Pt5SiSb (space group P4/mmm) was studied in r2SCAN meta-GGA (remark: metallic, and in good metals electrons carry most of the heat), where its bulk modulus divided by modulus of rigidity equals 8.26, its longitudinal elastic wave velocity (vl) equals 3.84 km/s, its speed of sound (transverse waves) equals 1.24 km/s, its vm equals 1.41 km/s, its Debye characteristic temperature equals 166 K and its theoretical minimum κL equals 0.55 W/(m·K).

Nb6MoPt (space group Pm-3) was studied in r2SCAN meta-GGA, where its real part of the dielectric function at 633 nm equals -12 and its imaginary part of the dielectric function at 633 nm equals 36.

intermetallic Ca4RhPd3 (space group P4/mmm) was studied in r2SCAN meta-GGA, where its EFG Vzz (Ca) equals -0.38 ×10²¹ V/m², its electric field gradient asymmetry η at the calcium nucleus equals 0.08, its magnitude of the Ca quadrupole coupling constant equals 0.372 MHz and its highest Ca NQR frequency equals 0.080 MHz.

Within r2SCAN meta-GGA, ScHfRuGa (space group P4mm) is found to have a magnitude of the Hf quadrupole coupling constant of 332 MHz, a highest Hf NQR frequency of 71.2 MHz, an EFG Vzz (Ru) of 2.33 ×10²¹ V/m², an electric field gradient asymmetry η at the ruthenium nucleus of 0.00, a magnitude of the Ru quadrupole coupling constant of 26.0 MHz and a highest Ru NQR frequency of 7.79 MHz.

Ca2AgRuO6 (space group R3) was studied in r2SCAN meta-GGA, where its Nv at 300 K equals 4.5e+20 per cm³, its splitting between the top valence band and the next same-spin band equals 0.15 eV and its depth of the opposite-spin valence-band top below the VBM equals 0.25 eV.

Within r2SCAN meta-GGA, the sodium chromium sulfide NaCr5S8 (space group Cm) is found to have a shortest Cr–S distance of 2.33 Å and a shortest Na–S distance of 3.06 Å.

the strontium hafnium titanium oxide Sr3Hf2TiO9 (space group P-3m1) was studied in r2SCAN meta-GGA, where its magnitude of the Ti quadrupole coupling constant equals 1.83 MHz and its highest Ti NQR frequency equals 0.393 MHz.

Within r²SCAN+rVV10, In2GaI3 (space group Immm) is found to have an EFG Vzz (In) of -0.93 ×10²¹ V/m², an electric field gradient asymmetry η at the indium nucleus of 0.87, a magnitude of the In quadrupole coupling constant of 17.4 MHz, a highest In NQR frequency of 2.71 MHz, an EFG Vzz (Ga) of 1.52 ×10²¹ V/m² and an electric field gradient asymmetry η at the gallium nucleus of 0.24.